Computed values

Li₂SrCdCl₆ (C2/c) was studied in r²SCAN+rVV10, where its calculated Eg equals 4.71 eV.